ZrScSb (space group P4/nmm)
functional: PBEsol
volume: 21.7 Å³ per atom